DFT results

r2SCAN+rVV10 gives GaLa2Te [P4/mmm, No. 123] a formation energy per atom of -1.17 eV/atom.

r2SCAN+D3(BJ) gives CdAuNaS2 [P3m1, No. 156] (remark: doubtful: it includes the strain energy of another functional's geometry) a formation energy per atom of -0.71 eV/atom.

r2SCAN meta-GGA gives ZrHf2Ba3O9 [Cmmm, No. 65] a formation energy per atom of -3.64 eV/atom.

DFT-LDA predicts that TaTl2AgO4 [Cm, No. 8] (remark: doubtful: it includes the strain energy of another functional's geometry) has a formation energy per atom of -1.61 eV/atom.

PET-OMat-S (machine-learned potential) gives VW2Ta3 [P4/mmm, No. 123] a formation energy per atom of -0.05 eV/atom.

DFT-LDA gives GaAuLaBa [F-43m, No. 216] a formation energy per atom of -0.49 eV/atom.

DFT-LDA predicts that Ba4SeTe3 [Cmmm, No. 65] has a formation energy per atom of -1.84 eV/atom.

PBEsol+D3(BJ) gives In3Ga2P3Bi2 [R3m] (remark: doubtful: it includes the strain energy of another functional's geometry) a formation energy per atom of 0.00 eV/atom.

MACE-MPA-0 (machine-learned potential) gives HgYOSe [C2] (remark: doubtful) a formation energy per atom of -1.97 eV/atom.

HSE06 hybrid DFT predicts that CdSnGeZnSe4 [Pm, No. 6] (remark: doubtful: it includes the strain energy of another functional's geometry) has a formation energy per atom of -0.50 eV/atom.

MACE-MPA-0 (machine-learned potential) gives Si2Sn [P4/nmm, No. 129] a formation energy per atom of 0.26 eV/atom.

revTPSS predicts that InCu4Ca [F-43m, No. 216] (remark: doubtful: it includes the strain energy of another functional's geometry) has a formation energy per atom of -0.15 eV/atom.

DFT (PBEsol) predicts that Ir7W [Fm-3m, No. 225] has a formation energy per atom of -0.14 eV/atom.

r2SCAN meta-GGA predicts that Au2Mg2Ba [I4/mmm, No. 139] has a formation energy per atom of -0.65 eV/atom.

PET-OMAD-S (machine-learned potential) predicts that Sn3GeSi2 [Imm2, No. 44] has a formation energy per atom of 0.11 eV/atom.

HSE06 hybrid DFT predicts that W4Ru [I4/mmm] (remark: doubtful: it includes the strain energy of another functional's geometry) has a formation energy per atom of 0.20 eV/atom.

DFT (PBEsol) predicts that In3Hg2CdSb3Se3 [Cm, No. 8] has a formation energy per atom of -0.20 eV/atom.

rev-vdW-DF2 predicts that Mo2WTiSi8 [P4/mmm, No. 123] has a formation energy per atom of -0.42 eV/atom.

HSE06 hybrid DFT predicts that TiZr3O8 [I-42m] (remark: doubtful: it includes the strain energy of another functional's geometry) has a formation energy per atom of -3.47 eV/atom.

PET-OMat-S (machine-learned potential) predicts that Y3N2 [R-3m] has a formation energy per atom of -1.41 eV/atom.

SCAN predicts that TaNbMoP3 [Cm] (remark: doubtful: it includes the strain energy of another functional's geometry) has a formation energy per atom of -0.88 eV/atom.

HSE06 hybrid DFT gives AlInB2Sb4 [Pmm2, No. 25] a formation energy per atom of 0.27 eV/atom.

r2SCAN meta-GGA gives CaLaPtCu [Amm2] a formation energy per atom of -0.69 eV/atom.

AM05 predicts that Zn2HgMgTe4 [P3m1, No. 156] has a formation energy per atom of -0.43 eV/atom.

HSE06 hybrid DFT predicts that Cd2SrSi2 [I4/mmm, No. 139] (remark: doubtful: it includes the strain energy of another functional's geometry) has a formation energy per atom of -0.21 eV/atom.

DFT (PBEsol) predicts that TiTa2Ir [P42/mmc] has a formation energy per atom of -0.53 eV/atom.

r2SCAN meta-GGA gives Tl3Bi3Se2STe3 [Cm, No. 8] a formation energy per atom of -0.41 eV/atom.

PET-OMAD-S (machine-learned potential) predicts that Ag2Y2Ba2S2Te3Se [Cm, No. 8] has a formation energy per atom of -1.46 eV/atom.

PET-OMat-S (machine-learned potential) gives Cd5S2Se2Te [R3m, No. 160] a formation energy per atom of -0.43 eV/atom.

HSE06 hybrid DFT predicts that RuNb5 [P4/mmm, No. 123] has a formation energy per atom of -0.19 eV/atom.

DFT (PBEsol) gives GaIn5P4As2 [P3m1, No. 156] a formation energy per atom of -0.21 eV/atom.

r2SCAN meta-GGA predicts that HgCd2MgTe4 [Amm2, No. 38] has a formation energy per atom of -0.59 eV/atom.